DFT results

r2SCAN with HSE06 band edges + a hydrogenic model with r2SCAN's band mass run on alpha-Ga2O3 (R-3c), Hf on Ga's site, in the growth that favours it most, with chemical potentials relative to the elements of -4.74 eV for Hf and -0.17 eV for Ga (remark: not checked against measurements) finished: formation energy E_f of the defect with charge 0 for a Fermi level at the top of the valence band = 2.05 eV
LAK on r2SCAN geometries run on a-Ga-Zn-O (cation ratio Ga:Zn = 2:1), Ga atom (bonded to 4 O at 1.83 to 1.87 Å), pristine, quenched model 2 (remark: such values missed their lab check; a learned potential made the glass) finished: ⁷¹Ga quadrupolar coupling constant C_Q = 16.1 MHz
r²SCAN run on amorphous In-Ga-Zn oxide (In:Ga:Zn = 1:3:6), O atom (bonded to 1 In, 1 Ga and 2 Zn; to 1 In, 1 Ga and 1 Zn without the defect; 3.00 Å from the defect) at an O vacancy holding one H (charge -1; as H on metal; the missing O was bonded to 2 In, 1 Ga and 1 Zn; nearest metals In at 2.0 Å, Zn at 2.0 Å, Ga at 2.5 Å, In at 2.6 Å and Zn at 3.1 Å) (remark: such values missed their lab check; a learned potential made the glass; the structure isn't a minimum in HSE06; metals trap two of the electrons, and in HSE06 such forms are almost never as stable as charge +1; includes a lasting rearrangement of the glass) finished: electric quadrupole coupling constant C_Q of the O-17 nucleus = 2.82 MHz, electric-field-gradient (EFG) asymmetry η = 0.58
rev-vdW-DF2//r2SCAN+rVV10 run on W(110) (clean surface), reaction Mo(C6H6)2 → C12H11Mo* + H* (by C-H scission) at a full inhibitor layer of butanethiol (bound by BuSH → C4H9* + S* + ½ H2; 2.7 per nm²), 1.48 nm² surface unit cell (remark: not checked against measurements; a structure isn't fully relaxed; from a constrained structure, not a true saddle; the inhibitors move aside, over an unknown barrier; the top may be a constrained point on the way into the layer; the true top may be higher) finished: ETS relative to the separated reactants = 1.39 eV, ΔETS = ETS(with inhibitor) − ETS(without inhibitor), best site on each surface = 4.59 eV
transition-state theory on r2SCAN+rVV10 run on amorphous SiOCN with 11 at.% H (Si₄₀O₄₀N₁₈C₁₀H₁₄ model), reaction Si-C + HF → Si-F + H-C of one molecule with one Si-C bond, attack on one representative Si center with 2 O, 1 N and 1 C neighbors, breaking its 1.88 Å bond to C with 2 H and 2 Si neighbors at 106°, 106° and 129° to that bond (remark: not checked against measurements; the glass is a bond-switching model; no tunnelling or back reaction) finished: base-10 logarithm of the ZPE-inclusive rate prefactor in s⁻¹ at 25 °C = 14.1, log10(k/s⁻¹) at 400 °C, with the molecule already next to the bond = -1.1, decadic logarithm of the rate in s⁻¹, normalised per bond, with the dissolved molecules in equilibrium with 1 bar of gas at 400 °C = -5.1, base-10 logarithm of the ZPE-inclusive rate prefactor in s⁻¹ at 400 °C = 13.1, log10(k/s⁻¹) at 900 °C, with the molecule already next to the bond = 4.7, decadic logarithm of the rate in s⁻¹, normalised per bond, with the dissolved molecules in equilibrium with 1 bar of gas at 900 °C = -0.4
r2SCAN on r2SCAN+rVV10 geometries run on bare Ru(0001), S atom (in OS; bonded to O, and to 2 Ru of the surface) of reacted SOCl2 (split into OS (on Ru) and 2 × Cl (on Ru)), coverage 0.99 per nm² (remark: other products may be lower) finished: S Bader charge (ground state) = 0.46 e, S Bader charge (core-hole state, incl. hole charge) = 0.21 e, change in adsorbate Bader electron population from the ground state to the core-hole state (overestimates electron transfer) = 0.98
PBEsol on rescaled r2SCAN geometries run on Ta (Im-3m, No. 229), unsupported 0.7-nm-thick nanosheet with (110) faces, made, 3 atomic layers thick, top surface covered by an ordered chlorine overlayer at 6.5 atoms nm⁻² (remark: this method missed its lab check on elements' work functions) finished: (Φ_top + Φ_bottom)/2 = 4.49 eV
scalar-relativistic r2SCAN run on isolated neutral Zr–Sb atom pair, pair energy minus the sum of the isolated-atom energies, lowest state found (remark: not checked against measurements) finished: interaction energy at a separation of 0.35 Å = 8122.0 eV, interaction energy at a separation of 0.4 Å = 5575.9 eV, interaction energy at a separation of 0.45 Å = 3976.2 eV, interaction energy at a separation of 0.5 Å = 2942.2 eV, interaction energy at a separation of 0.6 Å = 1704.1 eV, interaction energy at a separation of 0.7 Å = 1007.6 eV
DD-RSH-CAM run on wurtzite CdSe (P6₃mc, No. 186), C incorporated on the Se sublattice (remark: a charge may not be stable; a further charge may be stable) finished: lowest value of q among the stable charge states = -2 e
r2SCAN+rVV10 run on a free-standing (011) film of 8 cation layers cut from polar orthorhombic (Pca21) ZrO2, polar axis c, 1×2 cell, with 1 × (OH⁻ added on the positive face and H⁺ added on the negative face) per 76 Å² cell (remark: not checked against measurements) finished: mean cation Bader charge QB in cation layer 1 from the positively polarised surface = 2.63 e, mean cation Bader charge QB in cation layer 2 from the positively polarised surface = 2.66 e, mean cation Bader charge QB in cation layer 3 from the positively polarised surface = 2.67 e, mean cation Bader charge QB in cation layer 4 from the positively polarised surface = 2.68 e, mean cation Bader charge QB in cation layer 5 from the positively polarised surface = 2.68 e, mean cation Bader charge QB in cation layer 6 from the positively polarised surface = 2.67 e
PBEsol ΔSCF on r2SCAN+rVV10 geometries run on bare β-Si3N4(0001), surface N atom (bonded to 3 Si; 1.7 Å below the surface's top heavy atom; N-Si 1.73 Å; one of 3 alike) (remark: its lab check passed, but had no case like this; the surface is metastable, as it has a lower form) finished: vacuum-referenced N 1s core-level binding energy calibrated against one experimental peak = 402.35 eV
r²SCAN run on hcp-Ru(0001)/rocksalt-TiN(001) (4 atomic layers)/hcp-Ru(0001) junction, stack listed bottom to top, 16:11:16 surface unit cells, maximum strain 2.1%, twist between close-packed rows of successive crystals 4° then 4° (remark: an idealized interface) finished: interface spacing between TiN and the top Ru = 2.24 angstrom, closest N-Ru approach between the TiN and the upper Ru = 2.17 angstrom, closest Ti-Ru approach between the TiN and the upper Ru = 2.43 angstrom
HSE06 on r2SCAN+rVV10 geometries run on (110) SrTiO₃/BaZrO₃ perovskite SL, 2/2 cation-layer sequence, zero stress, sp. gr. P2 (remark: not checked against measurements; its symmetry isn't settled) finished: theoretical Eg = 3.95 eV
r²SCAN run on amorphous multicomponent oxide with In, Ga and Zn cations in a mole ratio of 5:1:3, O atom (bonded to 2 In and 1 Zn at 1.97 to 2.13 Å), pristine, quenched model 3 (remark: such values missed their lab check; a learned potential made the glass) finished: electric quadrupole coupling constant C_Q of the O-17 nucleus = 2.94 MHz, electric-field-gradient (EFG) asymmetry η = 0.73
ωB97M-V/SMD//B3LYP-D4 run on aqueous cleavage of the Si-H bond of Si-H at a corner of a ten-atom cage cut from silicon and capped with H, as on a (111) face (a cluster model of silicon) by water, associative route in pure H₂O, 3 explicit waters in addition to the reactants (remark: this method missed its lab check) finished: ΔE_elec of the reactant complex vs. separated reactants = -21.7 kJ mol⁻¹, Eel(TS1) − Eel(separated reactants) for Si–O bond formation with 2 H transfers = 69.6 kJ mol⁻¹, electronic energy of the intermediate adduct with respect to the isolated reactants = 68.0 kJ mol⁻¹, electronic energy of the second transition state relative to the separated reactants (Si-H breaks and 2 H transfers) = 110.2 kJ/mol, electronic energy of the product complex relative to the isolated reactants = -45.3 kJ mol⁻¹
HSE06 on r2SCAN geometries run on amorphous multicomponent oxide with In, Ga and Zn cations in a mole ratio of 3:1:1, O atom (bonded to 4 In at 2.13 to 2.35 Å), pristine, quenched model 3 (remark: such values missed their lab check; a learned potential made the glass) finished: electric quadrupole coupling constant C_Q of the O-17 nucleus = 1.27 MHz
ωB97X-D3(BJ) run on gaseous C6H5Cl⁺, doublet, cation of: chlorobenzene finished: r(C–Cl) = 1.662 angstrom, shortest C–C bond length = 1.363 angstrom, longest C–C bond distance = 1.429 angstrom, r(C–H) = 1.083 angstrom
r²SCAN run on Be-doped GaAs (F-43m, 6.9×10²⁰ cm⁻³, 3.12% of Ga sites substituted), neutral dopants arranged periodically, fixed undoped r2SCAN cell, without spin-orbit interaction (remark: not checked against measurements) finished: theoretical undoped band-gap energy Eg0 = 0.926 eV
r2SCAN+rVV10 run on bare TiSi₂ (C54) (001), reaction C3H9Si* + H2 → C3H10Si + H* at a full inhibitor layer of (dimethylamino)trimethylsilane (bound by SiMe3(NMe2) → SiC3H9* + C2H6N*; 1.3 per nm²), 1.57 nm² surface unit cell (remark: this method missed its lab check on layers' densities and losses; a higher saddle may lie on the way; the slab has a lower form) finished: ETS relative to the separated reactants = 0.23 eV
ωB97M-V/SMD//B3LYP-D4 run on B–O bond scission via acidic hydrolysis with H₃O⁺(aq) in the B(OH)₂–OSi(OH)₃ cluster model of borosilicate glass, with 3 extra explicit water molecules and 1 M etchant, via an associative route (remark: this method missed its lab check; probably too high, as the hydronium must stay beside the bond) finished: Gibbs free energy of association of the separated reactants into the reactant complex at 25 °C = 33.3 kJ mol⁻¹, free energy of the B–O bond-forming transition state TS1 relative to the isolated reactants at 25 °C = 59.0 kJ mol⁻¹, ΔG(INT1, adduct) at 25 °C relative to separated reactants = 54.3 kJ mol⁻¹, ΔG of the second intermediate vs. separated reactants (adduct, 25 °C) = 62.8 kJ mol⁻¹, Gibbs energy of the third activated complex (breaking of the B-O bond and transfer of H) minus that of the separated reactants at 25 °C = 75.5 kJ mol⁻¹, product-complex free energy at 25 °C, referenced to the free reactants = 37.0 kJ mol⁻¹
r²SCAN run on AlN, C incorporated on the N sublattice, defect charge of -1 finished: C displacement from the ideal lattice site = 0.03 angstrom
RPBE on r2SCAN+rVV10 geometries run on Ni single atom on pristine GaSe monolayer, free-standing (remark: not checked against measurements; a trap on the path costs more to leave) finished: Eb for penetration through the sheet, from the landing site = 0.61 eV
HSE06 ΔSCF on r2SCAN geometries run on amorphous In-Ga-Zn oxide (In:Ga:Zn = 4:1:1), In atom (with a share of the trapped electrons; neighbours O at 2.12, 2.16, 2.21 and 2.24 Å; nearest metal Ga at 2.77 Å; 2.04 Å from the defect) at an O vacancy (charge 0; the missing O was bonded to 2 In, 1 Ga and 1 Zn; nearest metals Ga at 1.3 Å, In at 2.0 Å, In at 2.4 Å, Zn at 2.5 Å and In at 3.5 Å) (remark: not checked against measurements; a learned potential made the glass) finished: In 3d core-level shift (CLS) from the mean In binding energy in the pristine film = -0.43 eV
PBEsol on r2SCAN geometries run on AlNi (Pm-3m, No. 221), Ti solute, rich conditions defined by equilibrium with the elemental solids or by vacancy formation energies falling to zero, other intermetallic or compound phases disregarded (remark: the same calculation in r2SCAN missed its lab check; this route is in doubt) finished: activation energy for Ni-vacancy-mediated diffusion at equilibrium under Ni-rich conditions, referenced to the most stable site = 6.55 eV, equilibrium activation energy Q for diffusion via Al vacancies in the Ni-rich limit, measured from its lowest-energy site = 2.75 eV, equilibrium activation energy Q for diffusion via Ni vacancies in the Al-rich limit, measured from its lowest-energy site = 3.20 eV, activation energy for Al-vacancy-mediated diffusion at equilibrium under Al-rich conditions, referenced to the most stable site = 3.86 eV